DFT-PBEsol gives Sc2AgZn (Pmma) (+0.5% biaxial strain in the (001) plane) an average volume per atom of 18.8 Å3/atom. DFT-PBEsol predicts that Cd2Hg2SeTe3 (Amm2, orthorhombic) has an average volume per atom of 32.9 Å3/atom.